{"compound": "CaMo2O8Pb", "space_group": "I-4, #82", "method": "MS2", "remark": "doubtful: it includes the strain energy of another functional's geometry", "ΔE_mix vs. I41/a CaMoO4 and I41/a PbMoO4 [meV atom⁻¹]": 7.745}